First-principles data

RhPd7 (Fm-3m, cubic), Mn dopant on a Rh site, substituted fraction x = 1/4 | PBEsol | density of states within about 0.4 eV of the Fermi level: 1.585 states/eV per atom | spin polarisation near the Fermi level: -7.58 % | net spin moment of the cell: 0.792 μB | largest spin moment on one atom: 3.800 μB
Hf3Ti3GeSi2(10-10) (P-62m, hexagonal), 6.0-Å-thick slab | PET-MAD-S 1.6 (machine-learned potential) | surface energy: 2.4 J/m²
SrCa4Ag2(100) (P21/m, monoclinic), 7.7-Å-thick slab | LDA (remark: doubtful: it includes the strain energy of another functional's geometry) | surface energy: 0.7 J/m²
CoNi3Cu2, (0001) film, about 12 Å thick, with Pt for the outermost Ni | HSE06 (remark: doubtful: the run may have ended in a false, metastable or unconverged electronic or spin state) | density of states within about 0.2 eV of the Fermi level: 0.277 states/eV per atom | spin polarisation near the Fermi level: -4.58 % | largest spin moment on one atom: 2.305 μB